Computed values

Within r2SCAN, an O atom (bonded to 2 In, 1 Ga and 1 Zn; 2.61 Å from the defect) at an O vacancy holding two H (charge 0; as two H on metals; the missing O was bonded to 3 In and 1 Zn; nearest metals Zn at 1.9 Å, In at 2.2 Å, In at 2.2 Å, In at 2.3 Å and Zn at 3.0 Å) in amorphous InGaZnO4 (remark: not checked against measurements; a learned potential made the glass; with the core hole its sign may differ) is found to have an initial-state contribution to the O 1s binding energy shift from the average over O atoms in the defect-free film of 0.08 eV and a ΔE_B(O 1s, initial state) with respect to the same site in the defect-free cell of 0.01 eV.
the reaction Mo(NH)Br2* + H* → Mo(NH)Br* + HBr* on Mo/N-terminated β-Mo2N(001) was studied in r2SCAN+rVV10//rev-vdW-DF2 (remark: the same calculation in rev-vdW-DF2 missed its lab check; close to its periodic image, so may depend on the cell's size; probably too high; no saddle, and the path may rise further), where its peak energy of the proposed reaction pathway with respect to the separately adsorbed reactants equals 2.33 eV.
a peroxy linkage formed by self-trapped holes (charge state +2) in an amorphous oxide of In and Zn in the atomic ratio 1:3 (on atoms within a few Å of an O site at the top of the valence band, originally bonded to Zn at 1.96 Å, Zn at 2.03 Å, In at 2.17 Å, In at 2.18 Å, Fermi level at the conduction band minimum, against the perfect film) was studied in HSE06 (remark: a learned potential made the glass; not checked against measurements, and a related check on crystals missed; one site in one model), where its formation energy in charge state +2 equals 2.49 eV.
Within G0W0@r2SCAN + r2SCAN relaxation energies, Mg at an interstitial site (Mgᵢ) in rhombohedral aluminum fluoride (remark: a lower state may be missing; the guest may have taken a host atom's site; an unsure finite-size correction; the host's gap may be too narrow; the carriers probably lie mostly on the host's atoms; not converged with the cell's size; not checked against measurements) is found to have a (2+/0) charge transition level above the VBM of 10.20 eV.
Within r2SCAN on HSE06 geometries, Nb on Si's site in alpha-quartz SiO2 in P3221 (charge -1, spin 1, about C2 symmetry, nucleus: O with 1 Si at 1.58 Å and 1 Nb at 2.02 Å, 2.02 Å from the atom with the most spin, mean of 2 alike) is found to have a ¹⁷O quadrupolar coupling constant C_Q of -2.65 MHz and a spin-up minus spin-down electron count in the atom's Voronoi cell of 0.109 electrons.
Mo dissolved interstitially in a-SiCN:H with 39% H (Fermi level at mid-gap) was studied in r2SCAN+rVV10 on r2SCAN geometries (remark: not checked against measurements; the glass is a bond-switching model; no lower charge was tried), where its thermodynamically stable charge state equals 0.00 e.
Within HSE06, Te on the O site (Te_O) in baddeleyite (zirconia) (on the O site with 4 Zr neighbours at a mean 2.21 Å, net spin 1 μB at charge +3 and 0 μB at charge +2, in a metastable form at charge +2) (remark: it has rearranged away from the named sites; one charge is never the lowest (negative U); the host also self-traps holes; such energies were too low in their lab check) is found to have a vertical optical emission energy, defect to valence band, charge +2 before capture of 1.31 eV and a vertical photoionization energy for hole emission from charge state +3 of 3.75 eV.
Within scalar-relativistic CCSD(T), the Ne + Mn system (two neutral atoms in free space) (lowest electronic state found, head-on collision, by centre-of-mass energy) (remark: not checked against measurements) is found to have an apsis of the collision at 1 eV of 2.018 Å, an apsis of the collision at 3 eV of 1.659 Å, an apsis of the collision at 10 eV of 1.361 Å, an apsis of the collision at 30 eV of 1.106 Å, an apsis of the collision at 100 eV of 0.821 Å and an apsis of the collision at 300 eV of 0.588 Å.
Within r2SCAN (VASP), As_Ga at the (111) intrinsic stacking fault in gallium phosphide (GaP) in No. 216 (charge 0) is found to have a Bader charge of As at the site nearest the fault plane of 0.4 e, a minimum As–P separation for the site nearest the fault plane of 2.508 Å, an off-center displacement of As at the site closest to the fault plane of 0.02 Å, a Bader charge on As in the bulk-like region far from the fault of 0.4 e, a distance from As to its nearest P neighbor in the bulk-like region far from the fault of 2.505 Å and an off-center displacement of As far from the fault of 0.01 Å.
polar orthorhombic (Pca21) Hf0.5Zr0.5O2 with Al on 6.25% of the cation sites, Ce on 3.12% of the cation sites and compensating vacancies on 1.56% of the O sites (stress-free, one quasi-random Zr15Hf14Al2CeO63 cell, single domain, axis 1 the long one and 3 along the polarization as counted from fluorite) was studied in HSE06 (remark: not checked against measurements), where its elastic stiffness constant C44 equals 83 GPa, its elastic stiffness constant C55 equals 60 GPa and its elastic stiffness constant C66 equals 105 GPa.
Within rev-vdW-DF2, Ti_4/ML-MoS₂ (ML = monolayer) (unreacted with the surface) (remark: the same calculation in r2SCAN+rVV10 missed its lab check; rests on an intact structure that is metastable against reacting with the surface) is found to have an energy of the heaped or upright form less the flat-lying form of 0.19 eV.
Ca-substituted polar orthorhombic HfO₂ with Ca on 3.12% of cation sites and 1.56% of the O sites vacant to compensate it ((111) film at +1% biaxial strain, one quasi-random Hf31CaO63 cell, uniform polarization reversal with the polar and spacer layers swapping roles) was studied in HSE06 on r2SCAN+rVV10 geometries (remark: not checked against measurements; may be too low, as this method's own top may lie elsewhere; another path to the same state is lower), where its energy barrier for polarization reversal equals 48.0 meV per formula unit.
Within PBE0-D3(BJ)//ωB97X-D3(BJ), the gas-phase dissociation Zr(OtBu)4 → Zr(OtBu)3 + OtBu (remark: not checked against measurements) is found to have a dissociation energy at 0 K of 4.87 eV.
Within HSE06, chlorine substituting for oxygen in amorphous indium gallium zinc oxide (In:Ga:Zn = 1:3:6) (at an O site originally bonded to Ga at 1.85 Å, Zn at 1.96 Å, Zn at 2.05 Å, In at 2.63 Å, Fermi level at the conduction band minimum, against ½Cl2 and ½O2) (remark: a learned potential made the glass; not checked against measurements; one site in one model) is found to have a formation energy in charge state +1 of 1.90 eV and a formation energy in charge state -1 of 3.25 eV.
Within r2SCAN molecular dynamics, one impact of a neutral 50 eV Ar atom on bare monoclinic HfO₂(1̄11) slab (incident along the normal, aimed at a point 0.1 Å from the highest atom, which is O, on a line that passes 0.10 Å from O at the top and 1.82 Å from Hf 0.9 Å below the top, slab at 0 K, depths below the host's highest atom, negative above it) (remark: one trajectory, not a mean) is found to have a nearest-neighbor distance of the projectile at t = 0.8 fs of 3.32 Å, a nearest-neighbor distance of the projectile at t = 5 fs of 2.67 Å, a nearest-neighbor distance of the projectile at t = 9.2 fs of 2.03 Å, a nearest-neighbor distance of the projectile at t = 13.6 fs of 1.49 Å, a nearest-neighbor distance of the projectile at t = 19.2 fs of 1.31 Å and a nearest-neighbor distance of the projectile at t = 20.4 fs of 1.35 Å.
Within r2SCAN+rVV10, the reaction H2O(g) → OH* + H* (dissociative adsorption) at the two atoms of one dimer (bare Ge and bare Ge) on clean Ge(001)-2×1 (2.56 nm² cell) (remark: not checked against measurements) is found to have an adsorption energy prior to reaction, negative for binding of -0.65 eV and a product energy referenced to the separated reactants of -1.27 eV.
the third intermediate in the aqueous cleavage of the Si-O bond of Si(OSiH3)F2-OSiH3 (a cluster model of SiO2) by water (helped by HF) (3 further explicit waters, etchant at 1 mol/L, associative path; at this point: adduct) was studied in ωB97M-V/SMD//B3LYP-D4, where its Wiberg index of the scissile Si–O bond to the leaving group equals 0.69, its IAO partial charge of the central Si equals 1.97 e and its IAO charge on the leaving O equals -1.01 e.
a Ga vacancy with 2 added H near the amorphous SiO₂/amorphous InGaZnO₄ interface (2.6 Å into the amorphous InGaZnO4 from interface 1) was studied in HSE06 (remark: one site in one model; this method missed its lab check), where its isotropic O-17 hyperfine coupling constant of the atom with the largest spin density, charge state +4 equals -63.1 MHz.
An In atom (bonded to 5 O at 2.07 to 2.26 Å) in amorphous In-Ga-Zn oxide (In:Ga:Zn = 2:1:2) (defect-free, quenched sample 2) was studied in LAK on r2SCAN geometries (remark: such values missed their lab check, which had only other elements; a learned potential made the glass), where its ¹¹⁵In quadrupole coupling C_Q (eQV_zz/h) equals -222 MHz.
Within rev-vdW-DF2, NBN* dissociation to BN* + N* at the (0001) surface of ruthenium (remark: this method missed its lab check) is found to have an E_a from the adsorbed reactant of 1.22 eV.
Within r2SCAN, an O atom (bonded to 2 In and 1 Zn; 3.58 Å from the defect) at interstitial H (charge -1; as H on metal; nearest metals In at 1.8 Å, In at 1.9 Å, Zn at 2.9 Å, In at 3.0 Å and Zn at 3.4 Å) in amorphous oxide of In and Zn in the atomic ratio 2:1 (remark: such values missed their lab check; a learned potential made the glass; usually not the lowest form at this charge) is found to have a nuclear quadrupole coupling constant C_Q of ¹⁷O of 5.20 MHz and a η (EFG) of 0.61.
A surface Mo atom (bonded to O and 10 Mo, and to O of the adsorbate; 1.1 Å below the adsorbate-free surface's top heavy atom) beside intact adsorbed H2O2 on Mo(110)-(2×1)-O (θ = 1/2, 3-fold hollow sites) (coverage 0.89 per nm²) was studied in r2SCAN+rVV10 (remark: at best metastable, as a reacted form is lower), where its d(Mo–O) equals 2.10 Å, its smallest bonded Mo–Mo distance equals 2.59 Å, its longest Mo–Mo bond equals 3.24 Å and its distance from surface Mo to the bonded O atom of the adsorbate equals 2.37 Å.
Within ωB97X-D3(BJ), gaseous Al(SH)2⁻ (singlet, anion of: bis(sulfanyl)aluminium) is found to have a Hirshfeld partial charge on aluminum of -0.21 e and a Hirshfeld charge on each SH ligand of -0.39 e.
the reaction Mo((CH3)3CN)2(N(CH3)2)2* → Mo((CH3)3CN)2(N(CH3)2)* + N(CH3)2* on Si-terminated Mo3Si(110) was studied in RPBE//rev-vdW-DF2 (remark: the barrier may be far too high, as the path may not begin at the reactant's lowest pose), where its transition-state energy relative to the gas-phase reactant equals 0.87 eV.
The reaction Hf(NMe2)4 → C8H23HfN4* + H* (by C-H scission; Hf(NMe2)4 = tetrakis(dimethylamido)hafnium) at a full inhibitor layer of benzenethiol (bound by PhSH → C6H5S* + ½ H2; 5.4 per nm²), less one molecule per cell, on clean copper (111) surface (1.48 nm² cell, gas at 10 Pa) was studied in transition-state theory on r2SCAN+rVV10 (remark: not checked against measurements; a higher saddle may lie on the way; a surface atom is drawn up, over an unknown barrier; an unconfirmed saddle; the inhibitors move aside, over an unknown barrier; with estimated vibrations), where its log10 of the prefactor of the reaction from the adsorbed state in s⁻¹ at 250 °C equals 9.9 and its log10 of the first-order rate constant for reaction of the adsorbed species, in s⁻¹, at 250 °C equals -17.1.
a (001)-oriented TiO₂/ZrO₂ superlattice in the rutile structure (2 and 2 cation planes in turn, stress-free, space group I-4) was studied in r2SCAN+rVV10 (remark: not checked against measurements), where its effective CN of Zr atoms equals 6, its maximum Zr displacement from the ideal position equals 0.07 Å and its maximum O displacement from the ideal position equals 0.12 Å.
Within r2SCAN+rVV10, the reaction Ga(CH3)3(g) → Ga(CH3)2* + CH3* (dissociative adsorption; Ga(CH3)2 goes to the As atom and CH3 to the In atom) at two bonded surface atoms (bare In and bare As) on clean InAs(110) (1.57 nm² cell) is found to have a q_B(reacting As, TS) of -0.93 e, a q_B(reacting In, TS) of 0.90 e, a q_B(reacting Ga, TS) of 1.21 e and a q_B(reacting C, TS) of -0.48 e.
AlCl(ads) on Al₃Sc(111) with Al/Sc termination was studied in r2SCAN+rVV10//rev-vdW-DF2 (remark: the same calculation in rev-vdW-DF2 missed its lab check), where its binding energy to the surface (negative if bound) equals -2.52 eV and its reaction energy of formation from solid aluminum, gaseous HCl and gaseous H₂ equals -1.75 eV.
Ta at the Mo/TiN coincidence phase boundary, (110) plane of Mo against the N-terminated (111) plane of TiN (one solute atom per 0.98 nm², matched at 14:13 surface cells, rotated by 0.8°, TiN strained by 0.2% and -2.7%) was studied in r2SCAN (remark: this method missed its lab check; an idealized interface, with no sites tried inside the TiN; the fracture surfaces are metastable), where its effect of solute on work of separation, per solute atom, Rice-Wang (positive = cohesion-enhancing, negative = embrittling), Mo-side fracture surface carrying the solute equals 0.58 eV and its change in work of separation per unit area (solute on the Mo fracture surface) equals 0.09 J/m^2.
gaseous TiCl(OMe)3⁺ (doublet, cation of: chlorotrimethoxotitanium) was studied in ωB97X-D3(BJ), where its E_ZPE equals 3.397 eV.
Within one-shot HSE06 on r2SCAN+rVV10 orbitals and geometries, a substrate-free film of 6 cation layers cut parallel to (101̄0) from a wurtzite-type ZnO crystal (P63mc) (2×1 cell, with 3 HF taken up on each face per 34 Å² cell) (remark: not checked against measurements) is found to have a surface formation energy (mean of both faces, relative to the crystal and free HF at 0 K) of -0.7 J/m^2, an energy relative to bulk wurtzite (P63mc) and isolated HF at 0 K of -123.5 meV per cation and a mean HF uptake energy per molecule, relative to the adsorbate-free film (negative if downhill) of -1.199 eV.
the reaction [Si(C₂H₄NO₂)(OH)₄]⁻ + H₂O ⇌ [Si(C₂H₄NO₂)(OH)₅]²⁻ + H⁺ in aqueous solution (ligand, in any protonation state: glycinate) was studied in DLPNO-CCSD(T)/CBS//B3LYP-D4 plus ωB97M-V/SMD solvation with no outer waters and a literature proton hydration energy (remark: the same calculation in ωB97M-V/SMD missed its lab check; the method's mean absolute error on like measurements is 4.4 log units), where its −log K_a at 25 °C equals 25.2.